Simulation summary

Formula	Space group	Case	Functional	Remark	Result
CrRu5Al4(110) surface	P4/mmm	thickness t = 4.2 Å	r2SCAN+rVV10	doubtful	near-Fermi-level density of states (DOS, window half-width ≈ 0.2 eV) 0.810 states/eV per atom; spin polarization ratio near the Fermi energy -3.03 %; highest spin moment of any atom 2.774 Bohr magnetons
ScAg4(110) surface	I4/m	thickness t = 4.6 Å	MVS	doubtful	near-Fermi-level density of states (DOS, window half-width ≈ 0.2 eV) 0.636 states/eV per atom
Co3Pd(100) surface	I4/mmm	thickness t = 5.4 Å	r2SCAN meta-GGA	-	near-Fermi-level density of states (DOS, window half-width ≈ 0.2 eV) 0.911 states/eV per atom; spin polarization ratio near the Fermi energy -69.85 %; highest spin moment of any atom 2.144 Bohr magnetons
La2Ni2GeSi	P-6m2	(11-20) surface, 6.1 Å film	BEEF-vdW	-	near-Fermi-level density of states (DOS, window half-width ≈ 0.2 eV) 1.198 states/eV per atom